First-principles data

compound, case, method, remark, result
SiCl2I2_ads → SiClI2_ads + Cl_ads on silicon-terminated NiSi2(111), -, r2SCAN+rVV10//rev-vdW-DF2, not checked against measurements, reaction energy with each species adsorbed separately -1.28 eV
the reaction CH3CHCHC* → CH2CHCHC* + H* on Al-terminated γ-TiAl(110), -, r2SCAN+rVV10//rev-vdW-DF2, not checked against measurements; the slab's lower magnetic state isn't used, reaction energy with each species adsorbed separately -0.18 eV
amorphous Ta2O5 with 4.7 OH per nm², "reaction [C4H9S]* + Ru(tmm)(CO)3 → [C4H9S]Ru(tmm)(CO)2* + CO (Ru(tmm)(CO)3 = tricarbonyl(trimethylenemethane)ruthenium) at a full inhibitor layer of butanethiol (bound by BuSH + OH* → C4H9S* + H2O; 3.1 per nm²), 1.27 nm² cell", optB88-vdW//r2SCAN+rVV10, not checked against measurements; one patch of a glass that a learned potential made; the slab has a lower form, "reaction energy to the adsorbed products, relative to the separated reactants 0.71 eV; ΔE_r for non-interacting reactants going to non-interacting products 0.87 eV"
non-crystalline Al2O3 with 7.2 surface OH groups per square nanometer, "reaction MoCl5 → MoCl4* + Cl* at a full inhibitor layer of (dimethylamino)dimethyl(octyl)silane (bound by SiMe2(nOct)(NMe2) + H* → SiC10H23* + C2H7N; 2.7 per nm²), less one molecule per cell,, slab cell with a surface area of 1.11 nm²", optB88-vdW//r2SCAN+rVV10, "not checked against measurements; energies may be too low, as the slab itself rearranged; in the adsorbed product the ligand only bridges to the surface; one patch of a glass that a learned potential made; the slab has a lower form", "reaction energy to the adsorbed products, relative to the separated reactants -1.01 eV"